First-principles data

With LDA, we obtain for Ta2Se (P4/nmm) a density of states within about 0.2 eV of the Fermi energy of 0.619 states/eV per atom.